Q: What does revPBE give for LaZrNO$_2$ (Pmma) (remark: doubtful)?
A: The hole effective mass (harmonic mean over directions) is 0.608 mₑ.